Simulation summary

| compound | symmetry | system | functional | remark | result |
|---|---|---|---|---|---|
| antipolar orthorhombic (Pbca) HfO2 with Y on 6.25% of the cation sites and H on 3.12% of the anion sites | - | stress-free, one quasi-random Hf30Y2O62H2 cell | r2SCAN meta-GGA | not checked against measurements | energy relative to the polar Pca21 phase -12.0 meV per formula unit |
| lone Ag ad-atom directly on InAs(110), with no layer in between | - | - | r2SCAN+rVV10 | - | distance to the nearest As atom (at the easiest hop's saddle) 2.67 Å; height above the clean surface's outermost atom (at the easiest hop's saddle) 0.25 Å; Bader charge (at the easiest hop's saddle) 0.00 e; magnitude of its Hirshfeld spin moment (at the easiest hop's saddle) 0.23 μB |
| dissociation of adsorbed Rh(CH₂CHCH₂)(CO)₂ into adsorbed Rh(CH₂CHCH)(CO)₂ and H on Al/Rh-terminated RhAl(110) at a preadsorbed Rh coverage of 15.8 nm⁻² | - | 1.01 nm² surface supercell | harmonic transition-state theory on rev-vdW-DF2 | this method missed its lab check on clean surfaces' barriers; may be too fast, as any rise to the separated fragments isn't counted | log10 of the reaction probability per collision from the gas (300 °C) 0.0 |
| gaseous SiI | - | name: iodosilylidyne radical | G0W0@ωB97X-D3(BJ)//ωB97X-D3(BJ) | not checked against measurements | binding energy of occupied level 7 (counted from the highest, with levels of like energy grouped) 21.6 eV |
| hydroxylated α-cristobalite SiO₂(101) with 4.9 single silanols per nm² | - | reaction O-WF5* + BH3 → O-WHF4* + BH2F (ligand swap with a co-reactant; following O-H* + WF6 → O-WF5* + HF; the grafted W is bonded to one O of the surface), surface cell area 1.63 nm² | transition-state theory on HSE06-D3(BJ)//r2SCAN+rVV10 | not checked against measurements; a higher saddle may lie on the way; a lower path may exist; the products lie above the transition state | log10 of the rate of crossing the barrier in s⁻¹ (from the gas at 1 Torr, per free site, 200 °C) 0.6; log10 of the rate of crossing the barrier in s⁻¹ (from the gas at 1 Torr, per free site, 300 °C) 0.7; log10 of the rate of crossing the barrier in s⁻¹ (from the gas at 1 Torr, per free site, 400 °C) 0.8; log10 of the rate constant of crossing the barrier in s⁻¹ (from the adsorbed state, 100 °C) -0.1; log10 of the rate constant of crossing the barrier in s⁻¹ (from the adsorbed state, 200 °C) 2.5; log10 of the rate constant of crossing the barrier in s⁻¹ (from the adsorbed state, 300 °C) 4.2 |
| monoclinic HfO₂ | - | W_Hf-V_O associate, on the 3-fold Hf-coordinated O site (mean O–Hf 2.08 Å), magnetic moment 2 μB in the +2 charge state and 1 μB in the +1 state, metastable configuration for charges +2 and +1 | HISS | the host also self-traps holes; such values missed their lab check | emission width at 0 K (hole capture at charge +1) 0.46 eV |
| bixbyite Y₂O₃ | - | Si_Y-Oᵢ associate, charge +1, C1 symmetry, local vibrational mode: the 3rd highest of 5 | r2SCAN meta-GGA | its lab check passed, but had no case like this | isotope shift of the harmonic wavenumber (³⁰Si in place of ²⁸Si at the defect's Si) -10.5 cm-1; isotope shift of the harmonic wavenumber (¹⁸O in place of ¹⁶O at the defect's O) -3.8 cm-1; isotope shift of the harmonic wavenumber (¹⁸O in place of ¹⁶O at an O 1.65 Å from the defect's Si) -15.4 cm-1 |
| monoclinic ZrO2 | P21/c | interstitial N, net spin 1 μB at charge +4 and 0 μB at charge +3, in a metastable form at charge +4 | DD-r2SCAN | one charge is never the lowest (negative U); from an extrapolated curve; such values missed their lab check | relaxation energy (charge +4, from the geometry of charge +3) 1.19 eV; Huang Rhys factor (charge +4, from the geometry of charge +3) 30 |
| Mn(C₂HO₄)(H₂O)₄⁺ (aq) | - | octahedral, sextet, ligand bound by 2 carboxyl O, protonated at carboxyl O; ligand, in any protonation state: oxalate | B3LYP-D4/C-PCM with no outer waters | - | shortest bond length from Mn to the ligand's carboxyl O 2.163 Å; longest bond length from Mn to the ligand's carboxyl O 2.301 Å; shortest bond length from Mn to water 2.194 Å; longest bond length from Mn to water 2.216 Å |
| Cu | Fm-3m | randomly placed Ta atoms on Cu sites, 12.0 per 100 lattice sites, atoms at rest, averaged over directions | PBEsol + Kubo-Greenwood | - | residual resistivity 122 μΩ cm; residual resistivity per defect concentration 10 μΩ cm per % of sites |
| Si₂N₂O with an amorphous structure | - | reaction Si-N + CH3OH → Si-OCH3 + H-N of one molecule with one Si-N bond, min. found across such bonds | PBE0-D3(BJ) on r2SCAN+rVV10 geometries | the same calculation in r2SCAN+rVV10 missed its lab check on reaction energies; a learned potential made the glass; the attacked bond doesn't fully break | reaction energy (from the free gas and the empty glass, negative if favourable) -0.93 eV |
| wurtzite GaN doped with 8.33% Cr on the cation sites | - | zero pressure, one Ga₄₄Cr₄N₄₈ SQS | r2SCAN meta-GGA | the same calculation in r2SCAN+rVV10 missed its lab check; the gap is narrow, which makes responses unsure | optical permittivity perpendicular to c 6.12; optical permittivity along c 6.49 |
| the reaction RuCl2(CO)3* → RuCl(CO)3* + Cl* on Al-terminated RuAl(100) precovered with 3.7 C2H5 per nm² | - | 1.07 nm² cell | rev-vdW-DF2 | the layer rearranges into a higher form than its reference, and a lower one may exist | Ru-Cl distance in the transition state (breaking bond) 3.25 Å; magnitude of the transition state's imaginary frequency (rigid slab) 73 cm-1; net Bader charge on the adsorbate in the transition state -2.27 e; zero-point correction to the forward barrier -0.03 eV |
| a-InGaZnO (In:Ga:Zn = 2:3:1) | - | O atom (bonded to 2 In and 1 Ga at 1.78 to 2.18 Å), melt-quench model no. 5, without defects | HSE06 on r2SCAN geometries | such values missed their lab check; a learned potential made the glass | quadrupole coupling C_Q of ¹⁷O 5.50 MHz |
| zinc-blende GaP | F-43m | Hf on Ga's site, net spin 1 μB at charge 0 and 2 μB at charge -1 | DD-r2SCAN | such values missed their lab check | vertical emission energy if radiative (electron capture at charge 0) 0.19 eV; vertical photoionization energy (electron release from charge -1) 0.33 eV; vertical emission energy if radiative (hole capture at charge -1) 2.02 eV; vertical photoionization energy (hole release from charge 0) 2.17 eV |
| short-circuited Pd(001)/PbZr₀.₅Ti₀.₅O₃(001)/Pd(001) capacitor with a tetragonal P4mm film | - | 17 cation planes thick, ending in PbO, ordered alloy, fcc Pd strained to fit the film, single domain, planes counted from the interface that the polarization points away from | r2SCAN+rVV10 | not checked against measurements; an interface reacted | density of states at the Fermi level in cation plane 1 0.059 per eV per cation; density of states at the Fermi level in cation plane 2 0.015 per eV per cation; density of states at the Fermi level in cation plane 3 0.0014 per eV per cation; density of states at the Fermi level in cation plane 4 0.00057 per eV per cation; density of states at the Fermi level in cation plane 5 5.6e-05 per eV per cation; density of states at the Fermi level in cation plane 6 3e-05 per eV per cation |
| additional B atom in a-Ti₆₀Ni₄₀ | - | in one cell, at the most stable site, with nearby atoms Ni 2.12, Ni 2.17, Ti 2.32, Ti 2.39, Ti 2.44, Ti 2.45, Ti 2.53, Ti 2.56, Ti 2.59 Å away, without zero-point energy | r2SCAN meta-GGA | not checked against measurements; a most stable site has a host atom moved to another place, and a lower one may have been missed; a learned potential made the glass | solution energy at the most stable site (per atom, from α-rhombohedral B) -1.74 eV |
| amorphous Ga-Zn oxide (Ga:Zn = 5:1) | - | Ga atom (bonded to 4 O; 2.73 Å from the defect) at an O vacancy (charge +2; the missing O was bonded to 3 Ga; nearest metals Ga at 2.6 Å, Ga at 2.7 Å, Ga at 2.8 Å, Ga at 3.0 Å and Ga at 3.4 Å) | HSE06 on r2SCAN geometries | such values missed their lab check; a learned potential made the glass | quadrupole coupling C_Q of ⁷¹Ga -20.2 MHz |
| gas-phase ligand-exchange reaction RuOF₄ + SiH₂Cl₂ → RuOClF₃ + SiH₂ClF | - | - | PBE0-D3(BJ)//ωB97X-D3(BJ) | not checked against measurements; DFT didn't confirm the whole path; a lower saddle may exist | transition-state enthalpy at 298 K (relative to the separated reactants, singlet path, step 2 of 2) 27.4 kJ/mol |
| CH₃CHCH₂(ads) → CH₃CHCH(ads) + H(ads) on Al/Cu-terminated η2-CuAl(001) in the b < c < a axis setting | - | - | r2SCAN+rVV10//rev-vdW-DF2 | the same calculation in rev-vdW-DF2 missed its lab check | activation barrier from the adsorbed reactant 1.32 eV; energy of the transition state relative to the gas-phase reactant 0.07 eV |
| hydroxylated wurtzite ZnO(0001) (5.6 bridging OH/nm²) | - | surface Zn atom (bonded to 3 O, and to F of the adsorbate; 1.5 Å below the adsorbate-free surface's top heavy atom) beside intact adsorbed BF3, adsorption density 0.92 nm⁻² | PBEsol ΔSCF on r2SCAN+rVV10 geometries | its lab check passed, but had no case like this; the slab has an unscreened polarization field; the slab's own field lowers the top's lines by roughly 0.2 eV against the substrate's; its calibration, in a metal, may not carry over; a bond of the surface opens | core-level Zn 2p3/2 binding energy (from the vacuum level of the adsorbate-free surface, calibrated to one measured line) 1024.42 eV |
| Mo₂C | Pbcn, orthorhombic | interstitial F (Fᵢ) diffusion | RPBE on rescaled r2SCAN geometries | not checked against measurements | migration barrier for diffusion along [001] (without zero-point energy) 0.30 eV; migration barrier for diffusion along [001] (with zero-point energy from r2SCAN) 0.29 eV |
| aqueous cleavage of the Si-O bond of Si(OH)3-OH by water (helped by acetic acid) | - | 3 additional explicit water molecules, 1 M etchant, associative mechanism | ωB97M-V/SMD//B3LYP-D4 | this method missed its lab check; the change with temperature is unreliable | Gibbs energy barrier at 80 °C (largest rise from the reactants or any minimum reached first) 83.6 kJ/mol; log10 of the Eyring rate per bond in s⁻¹ (80 °C, 1 mol/L of etchant) 0.5 |
| ZnEt2 adsorbed on Ge(100)-(2×1), with one SH and one H on each dimer, and every SH on the same side of the row | - | 0.78 intact molecules per nm² | ωB97M-V//r2SCAN+rVV10 | not checked against measurements; at best metastable, as a reacted form is lower in r2SCAN+rVV10 | adsorption energy (negative if bound) -0.64 eV |
| a-InGaZnO (In:Ga:Zn = 2:1:2) | - | In atom (bonded to 4 O; to 5 O without the defect; 3.42 Å from the defect) at interstitial H (charge +1; as a hydroxyl; nearest metals Zn at 2.5 Å, Zn at 2.6 Å, In at 2.8 Å, In at 2.8 Å and In at 3.2 Å) | r2SCAN meta-GGA | not checked against measurements; a learned potential made the glass; includes a lasting rearrangement of the glass; without the cell's charged background, about 0.2 eV higher per unit of positive charge; with the core hole its sign may differ | initial-state In 1s binding-energy shift (relative to its element's mean in the defect-free film) 0.16 eV; initial-state In 1s binding-energy shift (relative to the same atom without the defect) 0.05 eV |
| short-circuited Rh(001)/PbZr₀.₅Ti₀.₅O₃(001)/Rh(001) capacitor with a tetragonal P4mm film | - | 17 cation monolayers, PbO-terminated, ordered alloy, fcc Rh electrodes pseudomorphically strained to the film, single domain | r2SCAN+rVV10 | not checked against measurements; the electrode is strained by up to 6.0%; an interface reacted | out-of-plane zero-field polarization of the structure in the film's middle 85.1 μC/cm²; electric displacement field in the film's middle 85.3 μC/cm²; out-of-plane strain in the film's middle (relative to the bulk at the same in-plane lattice) 0.1 % |
| BSG (Si₃₀B₈O₇₂, B:Si = 4:15) | - | reaction B-O + HCl → B-Cl + H-O of one molecule with one B-O bond, at one 1.37 Å bond picked for a low transition state, with the attacked B bonded to 3 O, and the leaving O to 1 B and 1 Si at an angle of 130° to the bond, before the molecule comes | r2SCAN+rVV10 | the glass is a bond-switching model | Bader charge of the attacked B 2.44 e; Bader charge of the leaving O -1.63 e |
| gaseous RhClF2 | - | - | ωB97M-V//ωB97X-D3(BJ) | - | ground-state spin multiplicity 3 |
| SiO₂ on polar-face GaN | - | Si atom (bonded to 3 O at 1.62 to 1.65 Å and 1 Ga at 2.48 Å; 1.7 Å from the defect's centre; 1.7 Å into the amorphous SiO2 from the interface at the Ga face (0001) of GaN) at an O vacancy (charge 0; 0.7 Å into the amorphous SiO2 from the interface at the Ga face (0001) of GaN) in a stack | PBEsol ΔSCF on HSE06 geometries | atoms' shifts narrowly missed their lab check; one small model of the interface; the frozen core made Si's shifts 12% too large in test molecules | core-level Si 2p binding-energy shift (relative to the same atom without the defect) -0.75 eV; initial-state part of the Si 2p shift (relative to the same atom without the defect) -0.14 eV; final-state (screening) part of the Si 2p shift (relative to the same atom without the defect) -0.61 eV |
| the aqueous cleavage of the As-O bond of As(OH)2-OAs(OH)2 (a cluster model of the native oxide of a III-V compound of As) by OH⁻ | - | 3 further explicit waters, etchant at 1 mol/L, associative path | r2SCAN-D4/SMD//B3LYP-D4 | this method missed its lab check; no saddle was found, so a constrained structure stands in for it; in ωB97M-V/SMD it lies below a neighboring minimum, so is no barrier from that side | Gibbs energy of the second transition state relative to the separated reactants (As-O breaks, 25 °C) 21.3 kJ/mol |
| Rh(EtCp)(chd) adsorbed on Rh(111) precovered with 5.7 NH per nm² | - | 1.57 nm² cell, chd: 1,3-cyclohexadiene | rev-vdW-DF2 | this method missed its lab check on clean surfaces | adsorption energy (negative if bound) -0.99 eV |
| bixbyite In2O3 | Ia-3 | Zn on In's site next to a vacancy of In, on the In site with 6 O neighbours at a mean 2.18 Å and the In site with 6 O neighbours at a mean 2.19 Å, net spin 2 μB at charge 0 and 1 μB at charge -1 | r2SCAN meta-GGA | the carrier changes its orbital on the way; one vibration describes it poorly; such barriers missed their lab check, and real ones can be far lower | classical capture barrier from the configuration-coordinate curves (electron capture at charge 0) 0.10 eV |